Computed values

interfacial N dangling bond backed by two Si and one Ga, with F added, in Si3N4 on the polar faces of Al0.25Ga0.75N, within amorphous Si3N4, 1.1 Å from interface 1 (Al0.25Ga0.75N (0001), metal face, against Si3N4)
functional: HSE06
remark: one site in one model; the site was built around H, so may be tight; a lower structure may be missing; a nearby site is lower; a lower state of another sort isn't counted; not checked against measurements
energy released on binding a free F atom, with the defect in charge state 0 both before and after: 0.68 eV